Ba$_{2}$Sr$_{2}$Bi$_{2}$O (space group #139)
functional: HSE12+SOC
remark: doubtful: the cell and its end members may not have kept one structure
enthalpy of mixing ΔH$_{mix}$ from the I4/mmm end members Ba$_{4}$Bi$_{2}$O and Sr$_{4}$Bi$_{2}$O: 84.78 meV atom⁻¹

Ba$_{3}$SrBi$_{2}$O (space group #71)
functional: DFT-r2SCAN
remark: doubtful: the cell and its end members may not have kept one structure
enthalpy of mixing ΔH$_{mix}$ from the I4/mmm end members Ba$_{4}$Bi$_{2}$O and Sr$_{4}$Bi$_{2}$O: -14.85 meV atom⁻¹

BaSr$_{3}$Bi$_{2}$O (space group #71)
functional: DFT (LDA)
remark: doubtful: it includes the strain energy of another functional's geometry
enthalpy of mixing ΔH$_{mix}$ from the I4/mmm end members Ba$_{4}$Bi$_{2}$O and Sr$_{4}$Bi$_{2}$O: 54.33 meV atom⁻¹